[Boltzmann equation in r2SCAN] monoclinic LiYO2 (P21/c): coherence fraction κ_C/(κ_P + κ_C) at 300 K from r2SCAN BTE calculations = 6.91 %, max-to-min anisotropy ratio of the phonon thermal conductivity at 300 K from r²SCAN BTE calculations = 1.25, lattice thermal conductivity along the least conductive direction at 300 K (BTE, r2SCAN) = 6.33 W/mK, average phonon linewidth-to-frequency ratio at 300 K from the Boltzmann transport equation with r2SCAN = 2.10 %, r2SCAN direction-averaged lattice thermal conductivity κ_L at 300 K = 7.1 W/mK
[Boltzmann equation in r2SCAN+rVV10] Cu2CdSnTe4 (I-42m): coherence fraction κ_C/(κ_P + κ_C) at 300 K from r2SCAN BTE calculations = 1.70 %, max-to-min anisotropy ratio of the phonon thermal conductivity at 300 K from r²SCAN BTE calculations = 1.31, lattice thermal conductivity along the least conductive direction at 300 K (BTE, r2SCAN) = 4.29 W/mK, average phonon linewidth-to-frequency ratio at 300 K from the Boltzmann transport equation with r2SCAN = 1.88 %, isotropically averaged lattice contribution to the thermal conductivity at 300 K (vdW-corrected r2SCAN) = 5.19 W/mK
[Boltzmann equation in r2SCAN+rVV10] In3GaSb4 (I-42m): coherence fraction κ_C/(κ_P + κ_C) at 300 K from r2SCAN BTE calculations = 0.75 %, max-to-min anisotropy ratio of the phonon thermal conductivity at 300 K from r²SCAN BTE calculations = 1.10, lattice thermal conductivity along the least conductive direction at 300 K (BTE, r2SCAN) = 10.84 W/mK, average phonon linewidth-to-frequency ratio at 300 K from the Boltzmann transport equation with r2SCAN = 0.90 %, isotropically averaged lattice contribution to the thermal conductivity at 300 K (vdW-corrected r2SCAN) = 11.6 W/mK
[Boltzmann equation in r2SCAN] Y4O4S3 (Amm2): coherence fraction κ_C/(κ_P + κ_C) at 300 K from r2SCAN BTE calculations = 3.76 %, max-to-min anisotropy ratio of the phonon thermal conductivity at 300 K from r²SCAN BTE calculations = 2.51, r2SCAN phonon thermal conductivity κ_ph in the direction of poorest heat conduction at 300 K = 3.82 W/mK, average phonon linewidth-to-frequency ratio at 300 K from the Boltzmann transport equation with r2SCAN = 1.44 %, κ_l,avg (300 K, phonon BTE, r2SCAN) = 7.00 W/mK